Calculated properties

Zr₃Pd₄ (space group R3̄), zinc atom occupying a palladium lattice site (Zn(Pd)) (site 2 of 3), site fraction 1/16; PET-MAD-S 1.6 (machine-learned potential); substitution energy: 0.7 eV
Nb3Al2C (space group P4132), (001) surface, 3.5 Å film; r²SCAN (remark: doubtful); work function: 3.9 eV
ZnHfN₂(112̄0) (space group R3̄m), 8.3 Å thin film; PBEsol; surface energy: 1.4 J/m2
Ca3RhZn3 (space group P-1), La substituting for Ca (8-fold site), 1 in 12; r²SCAN (remark: doubtful: it includes the strain energy of another functional's geometry); substitution energy: -0.4 eV
WPtAu(1 0 0) (space group P4/nmm), 9.7 Å thin film; vdW-DF3-opt2; work function: 5.0 eV
ordered Ga₀.₅Al₀.₅Sb (space group Pmn2₁); MS1; mean electron effective mass: 0.16 m_e
Zr2IrCo3 (space group R-3m), neutral Ir vacancy, 24-atom cell, from the pure elements; PBEsol; formation energy: 3.6 eV
Ca2Rh2As (space group P-1), Bi substituting for As, 1 in 6; PBEsol; density of states within about 0.4 eV of the Fermi level: 0.395 states/eV per atom